Within SCAN, Si3Al5 in Cmmm is found to have a volume of 15.4 Å³/atom.

Within HSE06, Pt4Pd3Al in I4/mmm is found to have a volume of 14.7 Å³/atom.

Pt9MgAl2 in P-3m1 was studied in PBEsol, where its density of states within about 0.4 eV of the Fermi level equals 0.629 states/eV per atom, its shear modulus (Hill average) equals 98.33 GPa, its Young's modulus (Hill average) equals 259.4 GPa, its elastic constant C11 equals 386.1 GPa, its elastic constant C12 equals 172.2 GPa and its elastic constant C13 equals 156.5 GPa.

CaF2-type nickel disilicide ((111)-plane biaxial strain: +3.6%) was studied in HSE06, where its computed band gap equals 0.00 eV.

Ba2Ag2Bi2SeS5 in Pm was studied in HSE06, where its highest zone-centre vibration of the computed cell equals 255.3 cm⁻¹ and its energy of mixing from BaAgBiSe3 and BaAgBiS3 in the P21/m structure equals 3.220 meV/atom.

Within LDA, GeSi3 in P2/m (-1.5% biaxial strain in the (010) plane) is found to have a lowest optical phonon at the zone centre (negative if imaginary) of 68.49 cm⁻¹.

BaSrCrTaO6 in F-43m (under an applied pressure of 6 GPa) was studied in HSE06 (remark: not the ground state), where its lowest optical phonon at the zone centre (negative if imaginary) equals 80.66 cm⁻¹.

LiGa2Ge in P4/mmm was studied in r2SCAN, where its volume equals 16.6 Å³/atom.

Ag2ZnSiS4 in I-42m was studied in PBEsol, where its elastic constant C13 equals 64.94 GPa, its elastic constant C33 equals 106.8 GPa, its elastic constant C44 equals 28.70 GPa, its Poisson's ratio (Hill average) equals 0.360, its longitudinal speed of sound in a polycrystal equals 4.796 km/s and its transverse speed of sound in a polycrystal equals 2.244 km/s.

MnRhPtSn in F-43m was studied in rSCAN, where its magnetic moment equals 1.17 μB/atom.

FeAu2Cu in P4/mmm was studied in EAM (force field) (remark: without LO-TO splitting), where its highest zone-center phonon equals 202 cm-1.

Within PBEsol, NaIrS2 in R-3m is found to have a volume of 17.6 Å³/atom.